Relaxed structures from a DFT study of an ordered monolayer of the carboxylic acid C7H5F9O2 (R-COOH → RCOO* + H*, R = 1H,1H,2H,2H-perfluorohexyl, H* on a surface anion) on bare anatase TiO2(101)

They can include metastable forms, forms that only their symmetry keeps from distorting, and reference structures, such as a clean host or a free molecule. Many lattices were held, and may come from another functional. Learned potentials proposed many of the starting structures, and made any amorphous part.

A slab (14 C, 18 F, 10 H, 84 O and 40 Ti atoms), relaxed in rev-vdW-DF2 with the first 30 atoms held:
166
Lattice="-7.5501 -10.2475 0 5.6626 -5.1237 0 0 0 42" pbc="T T F"
O -1.89 -13.846 1
O -3.777 -8.722 1
O -0.002 -8.722 1
O -1.89 -3.598 1
O 1.886 -3.598 1
O -3.777 -11.744 1.66
O -0.002 -11.744 1.66
O -1.889 -6.62 1.66
O 1.886 -6.62 1.66
O -0.002 -1.496 1.66
Ti -1.889 -12.252 1.878
Ti -3.776 -7.128 1.878
Ti -0.001 -7.128 1.878
Ti 3.774 -7.128 1.878
Ti 1.886 -2.004 1.878
Ti -1.89 -15.026 2.408
O -5.664 -10.288 2.402
O -1.889 -10.288 2.402
Ti -3.777 -9.903 2.408
Ti -0.002 -9.903 2.408
O -3.777 -5.164 2.402
O -0.002 -5.164 2.402
O 3.773 -5.164 2.402
Ti -1.89 -4.779 2.408
Ti 1.885 -4.779 2.408
O -1.889 -13.2 3.378
O -3.776 -8.077 3.378
O -0.002 -8.077 3.378
O -1.889 -2.953 3.378
O 1.886 -2.953 3.378
O -3.772 -10.34 4.483
O -0.003 -10.34 4.486
O -1.89 -5.213 4.472
O 1.88 -5.215 4.476
O 0.003 -0.081 4.465
Ti -1.883 -13.697 5.329
Ti -3.775 -8.588 5.325
Ti -0.002 -8.604 5.335
Ti -1.897 -3.466 5.334
Ti 1.888 -3.474 5.335
O -3.775 -13.298 5.393
O -5.66 -8.177 5.398
O -1.891 -8.18 5.397
O 1.882 -8.181 5.395
O 0 -3.056 5.391
O -5.661 -11.805 5.979
O -1.887 -11.806 5.987
O -3.776 -6.683 5.988
O -0.002 -6.679 5.982
O 3.77 -6.679 5.961
Ti -1.884 -6.298 6.042
Ti -0.003 -1.181 6.015
Ti -3.78 -11.433 6.061
Ti 0.005 -11.426 6.084
Ti 1.881 -6.303 6.056
O -1.888 -14.74 6.882
O -3.786 -9.626 6.891
O 0.003 -9.623 6.898
O -1.9 -4.498 6.887
O 1.904 -4.508 6.888
O -1.888 -6.709 8.017
O 1.892 -6.721 8.043
O -0.014 -1.584 7.973
O -3.758 -11.835 8.059
O -0.017 -11.838 8.055
Ti -1.877 -15.137 8.823
Ti -3.774 -10.024 8.818
Ti -0.006 -10.063 8.867
O -5.663 -9.644 8.943
O -1.892 -9.641 8.917
Ti -1.904 -4.916 8.857
Ti 1.895 -4.942 8.861
O 0.002 -4.545 8.896
O 3.784 -4.515 8.95
O 1.878 -9.659 8.951
O -0.001 -8.155 9.537
O -3.777 -8.144 9.496
O -1.892 -3.048 9.522
O 1.894 -3.031 9.47
Ti 0.002 -2.657 9.494
O -1.89 -13.301 9.6
Ti -1.884 -7.754 9.574
Ti 1.877 -7.767 9.644
Ti -3.783 -12.902 9.653
Ti -5.654 -7.765 9.688
O -3.763 -11.066 10.448
O -1.879 -5.982 10.425
O 1.906 -5.976 10.443
O 0.002 -0.898 10.356
O -0.03 -11.089 10.45
O -1.932 -8.219 11.528
O 0.059 -3.106 11.457
O -3.897 -13.265 11.637
O -5.557 -8.18 11.609
O 1.872 -8.209 11.603
Ti -3.782 -11.419 12.346
Ti 0.047 -1.233 12.311
Ti -0.003 -11.503 12.48
O -5.653 -11.101 12.492
O -1.902 -11.094 12.499
Ti 1.884 -6.379 12.493
Ti -1.879 -6.331 12.45
O 0.015 -5.998 12.458
O 3.784 -5.964 12.479
O -3.779 -5.938 12.47
O -1.879 -14.667 12.727
Ti 0.031 -3.999 13.006
Ti -1.905 -9.118 13.066
Ti 1.85 -9.191 13.176
O -1.844 -4.513 13.221
Ti 3.838 -4.142 13.163
O -3.783 -9.659 13.331
O -0.033 -9.617 13.254
Ti -5.693 -9.145 13.25
O 1.892 -4.545 13.307
O -0.009 -2.373 13.83
O -1.89 -7.487 13.911
O -3.772 -12.578 14.006
O -0.024 -12.584 13.976
O 1.961 -7.477 13.988
H -3.341 -12.358 14.851
O 4.498 -4.682 15.041
O -6.437 -9.867 15.06
O 1.951 -9.963 15.177
H 2.724 -7.791 15.348
C -1.92 -15.252 15.556
H -2.763 -7.033 15.802
F -1.802 -9.552 16.029
O 3.137 -8.306 16.14
C -2.947 -4.426 16.077
H 0.419 -2.564 16.088
H -5.709 -11.869 16.584
F -0.72 -11.925 16.82
F -2.911 -12.083 16.933
C -2.862 -6.796 16.874
C 0.802 -1.872 16.851
C -0.071 -0.611 16.882
F -3.724 -9.42 17.134
H -3.919 -6.934 17.144
H 4.549 -5.986 17.111
C -2.408 -5.356 17.127
H -1.31 -5.271 17.083
F 1.062 -4.674 17.12
C -2.368 -9.278 17.259
F -0.687 -7.617 17.42
C -1.778 -11.803 17.644
C -2.04 -7.799 17.643
H -7.255 -10.161 17.656
F 2.871 -3.734 17.991
H -2.697 -4.981 18.123
C 1.531 -3.944 18.188
C 0.812 -2.56 18.195
C -1.863 -10.368 18.261
F 2.387 -6.731 18.487
F -1.665 -12.718 18.63
F -0.478 -2.792 18.648
F -0.609 -10.052 18.704
F -2.241 -7.674 19.009
F 1.433 -1.765 19.139
F -2.711 -10.422 19.323
F 0.082 -5.359 19.449
C 1.335 -4.815 19.475
C 2.349 -5.994 19.623
F 3.591 -5.533 19.89
F 1.959 -6.791 20.641
F 1.453 -4.036 20.588

A slab (14 C, 18 F, 10 H, 84 O and 40 Ti atoms), relaxed in rev-vdW-DF2 with the first 30 atoms held:
166
Lattice="-7.5501 -10.2475 0 5.6626 -5.1237 0 0 0 42" pbc="T T F"
O -1.89 -13.846 1
O -3.777 -8.722 1
O -0.002 -8.722 1
O -1.89 -3.598 1
O 1.886 -3.598 1
O -3.777 -11.744 1.66
O -0.002 -11.744 1.66
O -1.889 -6.62 1.66
O 1.886 -6.62 1.66
O -0.002 -1.496 1.66
Ti -1.889 -12.252 1.878
Ti -3.776 -7.128 1.878
Ti -0.001 -7.128 1.878
Ti 3.774 -7.128 1.878
Ti 1.886 -2.004 1.878
Ti -1.89 -15.026 2.408
O -5.664 -10.288 2.402
O -1.889 -10.288 2.402
Ti -3.777 -9.903 2.408
Ti -0.002 -9.903 2.408
O -3.777 -5.164 2.402
O -0.002 -5.164 2.402
O 3.773 -5.164 2.402
Ti -1.89 -4.779 2.408
Ti 1.885 -4.779 2.408
O -1.889 -13.2 3.378
O -3.776 -8.077 3.378
O -0.002 -8.077 3.378
O -1.889 -2.953 3.378
O 1.886 -2.953 3.378
O -3.775 -10.34 4.483
O -0.006 -10.338 4.483
O -1.888 -5.207 4.467
O 1.887 -5.214 4.482
O 0.002 -0.088 4.48
Ti -1.885 -13.721 5.328
Ti -3.782 -8.596 5.323
Ti -0.002 -8.606 5.333
Ti -1.89 -3.453 5.329
Ti 1.891 -3.469 5.323
O -3.776 -13.302 5.397
O -5.665 -8.18 5.401
O -1.891 -8.178 5.391
O 1.885 -8.176 5.394
O 0.002 -3.054 5.397
O -5.661 -11.808 5.993
O -1.888 -11.805 5.987
O -3.78 -6.68 5.972
O 0.001 -6.677 5.98
O 3.772 -6.681 5.973
Ti -1.891 -6.304 6.026
Ti -3.77 -11.436 6.075
Ti 0 -11.43 6.084
Ti 1.879 -6.313 6.07
Ti 0.004 -1.189 6.071
O -1.89 -14.739 6.894
O -3.788 -9.622 6.889
O 0.009 -9.621 6.893
O -1.898 -4.489 6.882
O 1.894 -4.498 6.889
O -1.892 -6.698 7.986
O -0.019 -1.582 8.022
O -3.759 -11.826 8.059
O -0.011 -11.828 8.054
O 1.905 -6.701 8.06
Ti -1.879 -15.148 8.833
Ti -3.789 -10.025 8.82
Ti -1.892 -4.884 8.825
Ti 1.894 -4.892 8.814
Ti -0.006 -10.051 8.864
O -5.67 -9.63 8.942
O -1.893 -9.648 8.907
O -0.002 -4.519 8.918
O 3.781 -4.494 8.948
O 1.886 -9.622 8.951
O -3.779 -8.14 9.486
O -0.003 -8.139 9.505
Ti -1.895 -7.76 9.526
O 1.892 -3.013 9.489
O -1.885 -13.279 9.604
O -1.893 -3.042 9.585
Ti 0.004 -2.648 9.628
Ti -3.774 -12.893 9.676
Ti 1.872 -7.769 9.671
Ti -5.66 -7.748 9.693
O -0.009 -11.063 10.448
O -3.788 -11.044 10.449
O -1.901 -5.995 10.369
O 1.894 -5.915 10.444
O -0.006 -0.854 10.39
O -1.901 -8.195 11.502
O -3.868 -13.236 11.628
O -5.541 -8.142 11.614
O 1.785 -8.1 11.634
O 0.109 -3.041 11.561
Ti -1.879 -6.311 12.334
Ti 0.049 -1.217 12.348
Ti -3.792 -11.382 12.356
Ti 1.83 -6.221 12.351
Ti -0.035 -11.451 12.502
O -1.903 -11.05 12.461
O -5.648 -11.044 12.518
O -3.788 -5.904 12.503
O -0.016 -5.939 12.469
O 3.773 -5.921 12.488
O -1.875 -14.609 12.738
O -1.888 -4.373 12.738
Ti -1.877 -9.065 13.071
Ti 1.939 -9.207 13.167
Ti -5.672 -9.093 13.244
Ti 3.872 -4.12 13.162
Ti -0.032 -3.95 13.233
O -3.765 -9.623 13.345
O -0.018 -9.601 13.312
O 1.866 -4.511 13.322
O -1.893 -7.427 13.869
O -0.007 -2.261 13.91
O -3.785 -12.557 13.985
O -0.033 -12.535 13.986
O 1.874 -7.396 13.986
H -4.09 -12.299 14.874
H 1.899 -7.109 14.915
O -3.073 -4.63 15.048
O -6.434 -9.774 15.056
O 4.495 -4.709 15.055
O -0.791 -4.635 15.067
C -1.902 -15.149 15.581
C -1.933 -4.919 15.554
F -5.231 -12.017 16.434
H -2.003 -6.759 16.55
F -2.554 -12.458 16.641
F -3.563 -9.862 16.729
F 0.568 -7.109 16.694
F -0.9 -10.207 16.83
C -1.963 -5.697 16.855
H -0.166 -1.439 16.884
C 0 -0.352 16.986
H -5.851 -9.327 17.394
H -2.91 -5.484 17.367
H -0.165 -4.57 17.351
H 4.792 -5.072 17.521
C -5.174 -11.339 17.645
F 3.196 -7.476 17.632
F -0.177 -12.025 17.821
C -2.529 -11.711 17.788
C -3.741 -10.728 17.779
C -6.26 -10.28 17.756
C -0.753 -5.406 17.758
C -1.114 -11.043 17.863
C 0.17 -6.59 17.917
F 2.065 -5.169 18.09
F -0.474 -7.614 18.583
F 2.219 -2.061 18.618
C 1.464 -6.237 18.707
H -6.467 -10.166 18.83
C 2.544 -7.359 18.83
H -1.078 -5.129 18.771
F -2.63 -12.557 18.858
F -3.707 -10.006 18.946
F -0.968 -10.371 19.025
F 1.968 -8.563 19.118
F -0.994 -2.799 19.751
C 3.616 -7.088 19.941
F 4.073 -5.814 19.88
F 1.1 -5.851 19.973
F 3.105 -7.312 21.165
